DFT results

r2SCAN+rVV10 with HSE06 band edges gives a bromine-on-antimony substitution (Br_Sb) in cubic AlSb (each chemical potential set to the energy per atom of the pure element) (remark: not checked against measurements) a defect formation energy at mid-gap of 1.42 eV and a ground-state defect charge for E_F − E_V = E_g/2 of 2 e.

DFT-HSE06 gives a bismuth-on-gallium substitution (Bi_Ga) in ordered Ga0.875Al0.125As in No. 216 (atomically ordered alloy, substitution at the 4a Wyckoff site, 4 neighbouring As atoms, average site–As distance 2.46 Å, atoms exchanged with the pure elements) (remark: not checked against measurements) a defect formation energy at mid-gap of 2.63 eV, a ground-state defect charge for E_F − E_V = E_g/2 of 1 e, a ΔE_f(q = +2) with the Fermi energy at the VBM of 1.49 eV, a ΔE_f(q = +1) with the Fermi energy at the VBM of 1.89 eV and a ΔE_f(q = 0) with the Fermi energy at the VBM of 2.78 eV.

r2SCAN with HSE06 band edges gives Au on Al's site in InAl3As4 in P-43m (an ordered alloy, with the pure elements as reservoirs) (remark: not checked against measurements) a defect formation energy at mid-gap of 2.52 eV and a ground-state defect charge for E_F − E_V = E_g/2 of -1 e.

r2SCAN+rVV10 with HSE06 band edges predicts that an interstitial boron atom (B_i) in alpha-Bi2Se3 (each chemical potential set to the energy per atom of the pure element) (remark: a lower state may be missing; not checked against measurements) has a defect formation energy at mid-gap of 1.00 eV and a ground-state defect charge for E_F − E_V = E_g/2 of 3 e.

DFT-HSE06 gives a lithium-on-boron substitution (Li_B) in c-BN (each chemical potential set to the energy per atom of the pure element) (remark: not checked against measurements) a defect formation energy at mid-gap of 4.43 eV, a ground-state defect charge for E_F − E_V = E_g/2 of -2 e, a ΔE_f(q = +1) with the Fermi energy at the VBM of 7.05 eV, a ΔE_f(q = 0) with the Fermi energy at the VBM of 7.51 eV, a ΔE_f(q = -1) with the Fermi energy at the VBM of 8.51 eV and a ΔE_f(q = -2) with the Fermi energy at the VBM of 10.22 eV.

DFT-HSE06 gives a bromine-on-nitrogen substitution (Br_N) in Al7BN8 in No. 8 (chemically ordered alloy, host site 2a with 1 B/3 Al coordination, d_avg = 1.83 Å, Δμ = 0 relative to the pure elements) (remark: a lower state may be missing; not checked against measurements) a defect formation energy at mid-gap of 4.35 eV, a ground-state defect charge for E_F − E_V = E_g/2 of 2 e and a ΔE_f(q = +2) with the Fermi energy at the VBM of -0.69 eV.

r2SCAN with HSE06 band edges gives Au on Sr's site in cubic SrTiO3 in Pm-3m (with the pure elements as reservoirs) (remark: not checked against measurements) a defect formation energy at mid-gap of 8.81 eV and a ground-state defect charge for E_F − E_V = E_g/2 of -1 e.

r2SCAN with HSE06 band edges gives interstitial C in InAlP2 in P-4m2 (with the pure elements as reservoirs) (remark: a lower state may be missing; not checked against measurements) a defect formation energy at mid-gap of 4.26 eV and a ground-state defect charge for E_F − E_V = E_g/2 of 0.00 e.

DFT-HSE06 predicts that interstitial Au in GaAl7N8 in Cm (an ordered alloy, with the pure elements as reservoirs) (remark: a lower state may be missing; not checked against measurements) has a defect formation energy at mid-gap of 8.19 eV, a ground-state defect charge for E_F − E_V = E_g/2 of 1 e and a ΔE_f(q = +1) with the Fermi energy at the VBM of 5.58 eV.

r2SCAN with HSE06 band edges gives a Cu atom occupying a Dy lattice site in C-type Dy2O3 (8a site, 6-fold coordinated by O, average neighbour distance 2.28 Å, at the chemical potentials giving the lowest formation energy, μ_Cu = -0.51 eV and μ_Dy = -7.83 eV referenced to the elements) (remark: the guest's 4f shell is frozen; not checked against measurements) a defect formation energy at mid-gap of 1.69 eV.

r2SCAN with HSE06 band edges predicts that a tin-on-arsenic substitution (Sn_As) in ordered AlSb0.125As0.875 in No. 216 (ordered alloy, site 24g, 4 × Al at ⟨d⟩ = 2.47 Å, μ_i = μ_i(elemental) for every species) (remark: not checked against measurements) has a defect formation energy at mid-gap of 2.54 eV and a ground-state defect charge for E_F − E_V = E_g/2 of 0.00 e.

r2SCAN with HSE06 band edges predicts that interstitial P in Zn4SeS3 in P-43m (an ordered alloy, with the pure elements as reservoirs) (remark: a lower state may be missing; not checked against measurements) has a defect formation energy at mid-gap of 3.31 eV and a ground-state defect charge for E_F − E_V = E_g/2 of 0.00 e.

DFT-HSE06 predicts that Ni on As's site in monoclinic As2Se3 in P21/c (on the 4e site with 3 Se neighbours at a mean 2.42 Å, with the pure elements as reservoirs) (remark: a hybrid suits this metal reservoir poorly; not checked against measurements) has a defect formation energy at mid-gap of -0.07 eV, a ground-state defect charge for E_F − E_V = E_g/2 of -1 e, a ΔE_f(q = +1) with the Fermi energy at the VBM of 0.30 eV, a ΔE_f(q = 0) with the Fermi energy at the VBM of 0.42 eV and a ΔE_f(q = -1) with the Fermi energy at the VBM of 0.95 eV.

rev-vdW-DF2 with HSE06 band edges gives an interstitial cobalt atom (Co_i) in zeta-Nb2O5 (each chemical potential set to the energy per atom of the pure element) (remark: a lower state may be missing; not checked against measurements) a defect formation energy at mid-gap of -1.36 eV and a ground-state defect charge for E_F − E_V = E_g/2 of 3 e.

r2SCAN with HSE06 band edges gives C on La's site in cubic La2O3 in Ia-3 (on the 24d site with 6 O neighbours at a mean 2.45 Å, with the pure elements as reservoirs) (remark: a lower state may be missing; not checked against measurements) a defect formation energy at mid-gap of 7.43 eV and a ground-state defect charge for E_F − E_V = E_g/2 of 1 e.

r2SCAN+rVV10 with HSE06 band edges predicts that a rhodium-on-bismuth substitution (Rh_Bi) in BiSbTe3 in No. 10 (ordered compound, μ_i set to the pure elements) (remark: an unsure finite-size correction; not checked against measurements) has a defect formation energy at mid-gap of 0.27 eV and a ground-state defect charge for E_F − E_V = E_g/2 of 0.00 e.

r2SCAN+rVV10 with HSE06 band edges predicts that a selenium-on-antimony substitution (Se_Sb) in zinc blende InSb (each chemical potential set to the energy per atom of the pure element) (remark: an unsure finite-size correction; not checked against measurements) has a defect formation energy at mid-gap of -0.74 eV and a ground-state defect charge for E_F − E_V = E_g/2 of 1 e.

DFT-HSE06 gives Re on Cd's site in Mg3CdTe4 in P-43m (an ordered alloy, with the pure elements as reservoirs) (remark: a hybrid suits this metal reservoir poorly; not checked against measurements) a defect formation energy at mid-gap of 4.18 eV, a ground-state defect charge for E_F − E_V = E_g/2 of 0.00 e, a ΔE_f(q = +2) with the Fermi energy at the VBM of 2.92 eV, a ΔE_f(q = +1) with the Fermi energy at the VBM of 3.28 eV and a ΔE_f(q = 0) with the Fermi energy at the VBM of 4.18 eV.

r2SCAN+rVV10 with HSE06 band edges predicts that Bi on Ge's site in Ge4Se3S in P-1 (an ordered alloy, on the 2i site with 1 S + 2 Se neighbours at a mean 2.53 Å, with the pure elements as reservoirs) (remark: not checked against measurements) has a defect formation energy at mid-gap of 0.21 eV and a ground-state defect charge for E_F − E_V = E_g/2 of 1 e.

rev-vdW-DF2 with HSE06 band edges predicts that a bismuth-on-magnesium substitution (Bi_Mg) in normal spinel MgAl2O4 (each chemical potential set to the energy per atom of the pure element) (remark: not checked against measurements) has a defect formation energy at mid-gap of 6.48 eV and a ground-state defect charge for E_F − E_V = E_g/2 of 1 e.

r2SCAN with HSE06 band edges gives a lithium-on-aluminum substitution (Li_Al) in ordered Ga0.25Al0.75P in No. 215 (ordered compound, μ_i set to the pure elements) (remark: not checked against measurements) a defect formation energy at mid-gap of 2.19 eV and a ground-state defect charge for E_F − E_V = E_g/2 of -2 e.

rev-vdW-DF2 with HSE06 band edges gives interstitial Ru in orthorhombic Sb2Se3 in Pnma (with the pure elements as reservoirs) (remark: a lower state may be missing; not checked against measurements) a defect formation energy at mid-gap of 0.88 eV and a ground-state defect charge for E_F − E_V = E_g/2 of 2 e.

rev-vdW-DF2 with HSE06 band edges gives a vanadium-on-gallium substitution in corundum-type Ga2O3 (each chemical potential set to the energy per atom of the pure element) (remark: not checked against measurements) a defect formation energy at mid-gap of -1.97 eV and a ground-state defect charge for E_F − E_V = E_g/2 of 2 e.

r2SCAN with HSE06 band edges predicts that a barium-on-aluminum substitution (Ba_Al) in YAG (Y3Al5O12) in No. 230 (substitutional on Wyckoff site 24d with 4 oxygen atoms around it at a mean 1.77 Å, each species in equilibrium with its pure element) (remark: a lower state may be missing; not converged with the cell's size; not checked against measurements) has a defect formation energy at mid-gap of 6.50 eV and a ground-state defect charge for E_F − E_V = E_g/2 of -1 e.